First-principles data

Crystal & Case & Theory & Result \\
\hline
gaseous [BiBr3]2 & - & PBE0-D3(BJ) & dipole moment 2.33 D; HOMO energy -8.19 eV; computed HOMO-LUMO gap 5.22 eV; zero-point energy 11.6 kJ/mol; standard entropy at 298 K 584 J/(mol K); harmonic wavenumber of the strongest infrared band 215 cm-1 \\
isolated neutral Se–Ag atom pair & most stable electronic state found, plus sign indicates excess positive charge on the Ag side & scalar-relativistic r2SCAN & dipole moment (2.2 Å apart) 3.63 D \\
isolated neutral Mg–Ni atom pair & most stable electronic state found, plus sign indicates excess positive charge on the Ni side & scalar-relativistic r2SCAN & dipole moment (1 Å apart) -0.14 D; dipole moment (1.1 Å apart) 0.15 D; dipole moment (1.2 Å apart) 0.15 D; dipole moment (1.3 Å apart) -0.03 D; dipole moment (1.4 Å apart) -0.34 D; dipole moment (1.5 Å apart) -0.68 D \\
gaseous Ir(hfac)(C2H4) & name: (ethylene)(hexafluoroacetylacetonato)iridium & ωB97M-V without VV10//ωB97X-D3(BJ) & dipole moment 1.33 D \\
gaseous Bi(NEtMe)3 & - & PBE0-D3(BJ) & dipole moment 1.10 D; HOMO energy -5.55 eV; computed HOMO-LUMO gap 5.03 eV; zero-point energy 865.5 kJ/mol; standard entropy at 298 K 600 J/(mol K); harmonic wavenumber of the strongest infrared band 2944 cm-1 \\
gaseous SnMe3(SiH3) & - & PBE0-D3(BJ) & dipole moment 0.91 D; HOMO energy -7.30 eV; computed HOMO-LUMO gap 6.92 eV; zero-point energy 347.1 kJ/mol; standard entropy at 298 K 431 J/(mol K); harmonic wavenumber of the strongest infrared band 782 cm-1 \\
isolated neutral Al–Ge atom pair & most stable electronic state found, plus sign indicates excess positive charge on the Ge side & scalar-relativistic r2SCAN & dipole moment (0.2 Å apart) -0.13 D; dipole moment (0.25 Å apart) -0.55 D; dipole moment (0.3 Å apart) 0.27 D; dipole moment (0.35 Å apart) 0.59 D; dipole moment (0.4 Å apart) 0.34 D; dipole moment (0.45 Å apart) 0.59 D \\
gaseous IrCp(CO)(N2) & name: carbonyl(cyclopentadienyl)(dinitrogen)iridium & ωB97M-V without VV10//ωB97X-D3(BJ) & dipole moment 3.07 D \\
gaseous C5F12 & name: perfluoropentane & ωB97M-V without VV10//ωB97X-D3(BJ) & dipole moment 0.09 D; mean static electronic polarizability 10.8 Å³ \\
gaseous [LiEt]2 & - & PBE0-D3(BJ) & dipole moment 0.02 D; HOMO energy -4.98 eV; computed HOMO-LUMO gap 4.63 eV; zero-point energy 335.3 kJ/mol; standard entropy at 298 K 382 J/(mol K); harmonic wavenumber of the strongest infrared band 3030 cm-1 \\
isolated neutral Sb–Xe atom pair & most stable electronic state found, plus sign indicates excess positive charge on the Xe side & scalar-relativistic r2SCAN & dipole moment (0.35 Å apart) 0.44 D; dipole moment (0.4 Å apart) 2.10 D; dipole moment (0.45 Å apart) 0.37 D; dipole moment (0.5 Å apart) -0.05 D; dipole moment (0.6 Å apart) 0.15 D; dipole moment (0.7 Å apart) 0.49 D \\
isolated neutral Sn–Pt atom pair & most stable electronic state found, plus sign indicates excess positive charge on the Pt side & scalar-relativistic r2SCAN & dipole moment (1.5 Å apart) -0.85 D; dipole moment (1.6 Å apart) -0.68 D; dipole moment (1.8 Å apart) -0.74 D; dipole moment (2 Å apart) -1.11 D; dipole moment (2.2 Å apart) -1.64 D \\